Calculated properties

Crystal	System	Method	Remark	ALD window upper limit (scan range 50–400 °C) [°C]
CoSi₂ film grown by thermal ALD from sequential CoCl₂ and SiH₃N(CH₃)₂ exposures, in that order, on Si-terminated CoSi₂(111)	doses: 10 Pa for 2 s then 100 Pa for 10 s, with 5 s purges	a mean-field microkinetic model on rev-vdW-DF2 (worse than guessing on published processes)	this model missed its lab check; growth from the precursor alone may be false; some by-products' volatility is assumed; saturation is unsure, as dense layers rebuild the surface; rests on which adsorbates are assumed to crowd each other; the precursor would condense; the film may be impure; a dose's limit may be the assumed depth at some temperatures	275
ABC-type thermal ALD of Rh on Rh(111) (A = CpRh(CO)2, B = CH₃CH₂I, C = H₂)	doses: 10 Pa for 2 s then 100 Pa for 10 s then 100 Pa for 10 s, with 5 s purges	a mean-field microkinetic model on RPBE//rev-vdW-DF2 (worse than guessing on published processes)	this model missed its lab check; the model has no sink for the precursor's carbon, so any that stays limits growth; no sign that the precursor is stable; near this end, may be a numerical spike; near this end, a gap in growth may be false, as a full layer can jam in the model	75
thermal Ir ALD on Ir(111) using CpIr(CO)2 followed by H₂O₂	doses: 10 Pa for 2 s then 100 Pa for 10 s, with 5 s purges	a mean-field microkinetic model on r²SCAN+rVV10//rev-vdW-DF2 (worse than guessing on published processes)	this model missed its lab check; the precursor already loosens a ligand as it lands; the model has no sink for the precursor's carbon, so any that stays limits growth; no sign that the precursor is stable	400
thermal ALD of Ru on Ru(0001) from Ru(EtCp)(dmpd), then N2O	doses: 10 Pa for 2 s then 100 Pa for 10 s, with 5 s purges, dmpd: 2,4-dimethylpentadienyl	a mean-field microkinetic model on r²SCAN+rVV10//rev-vdW-DF2 (worse than guessing on published processes)	this model missed its lab check; the model has no sink for the precursor's carbon, so any that stays limits growth; no sign that the precursor is stable	400
IrCl(CO)₃–purge–Si₂H₆–purge sequence for thermal ALD of IrSi on the Si-terminated IrSi(011) substrate (lattice constants b < a < c)	doses: 10 Pa for 2 s then 100 Pa for 10 s, with 5 s purges	a mean-field microkinetic model on RPBE//rev-vdW-DF2 (worse than guessing on published processes)	this model missed its lab check; growth from the precursor alone may be false; the model has no sink for the precursor's carbon, so any that stays limits growth; no sign that the precursor is stable; some by-products' volatility is assumed; a dose's limit may be the assumed depth at some temperatures; near this end, may be a numerical spike	250
thermal ALD of Ni2Si on Ni-terminated δ-Ni2Si(100) (axes b < a < c) from Ni(dmap)2, then SiHCl3, then H2	doses: 10 Pa for 2 s then 100 Pa for 10 s then 100 Pa for 10 s, with 5 s purges, dmap: 1-dimethylamino-2-propoxide	a mean-field microkinetic model on rev-vdW-DF2 (worse than guessing on published processes)	this model missed its lab check; growth from the precursor alone may be false; the model has no sink for the precursor's carbon, so any that stays limits growth; no sign that the precursor is stable; some by-products' volatility is assumed; rests on which adsorbates are assumed to crowd each other; the precursor may go on decomposing, so the real window may end far lower; the film may be impure; a dose's limit may be the assumed depth at some temperatures	400
thermal atomic layer deposition of NiSi₂ from nickelocene and then SiH₃N(CH₃)₂ on the silicon-terminated NiSi₂(111) surface	doses: 10 Pa for 2 s then 100 Pa for 10 s, with 5 s purges	a mean-field microkinetic model on rev-vdW-DF2 (worse than guessing on published processes)	this model missed its lab check; growth from the precursor alone may be false; the model has no sink for the precursor's carbon, so any that stays limits growth; no sign that the precursor is stable; the precursor may go on decomposing, so the real window may end far lower; the film may be impure	400
NiSi growth by thermal ALD (Ni(TMEDA)Cl₂ → SiH₄ → H₂) on Ni/Si-terminated NiSi(111)	doses: 10 Pa for 2 s then 100 Pa for 10 s then 100 Pa for 10 s, with 5 s purges, tmeda: tetramethylethylenediamine	a mean-field microkinetic model on rev-vdW-DF2 (worse than guessing on published processes)	this model missed its lab check; growth from the precursor alone may be false; the model has no sink for the precursor's carbon, so any that stays limits growth; no sign that the precursor is stable; some by-products' volatility is assumed; rests on which adsorbates are assumed to crowd each other; a dose's limit may be the assumed depth at some temperatures	225
NbSi₂ film grown by thermal ALD from sequential Nb(CH₃)₃Cl₂ and SiH₂I₂ exposures, in that order, on Si-terminated NbSi₂(10-12)	doses: 10 Pa for 2 s then 100 Pa for 10 s, with 5 s purges	a mean-field microkinetic model on rev-vdW-DF2 (worse than guessing on published processes)	this model missed its lab check; the model has no sink for the precursor's carbon, so any that stays limits growth; no sign that the precursor is stable; some by-products' volatility is assumed; saturation is unsure, as dense layers rebuild the surface; rests on which adsorbates are assumed to crowd each other; the precursor may go on decomposing, so the real window may end far lower; the film may be impure	350
thermal ALD of Mo on Mo(110) from Mo(CH2CHCH2)4, then O2	doses: 10 Pa for 2 s then 100 Pa for 10 s, with 5 s purges	a mean-field microkinetic model on RPBE//rev-vdW-DF2 (worse than guessing on published processes)	this model missed its lab check; the precursor already loosens a ligand as it lands; the model has no sink for the precursor's carbon, so any that stays limits growth; no sign that the precursor is stable; saturation is unsure, as dense layers rebuild the surface	400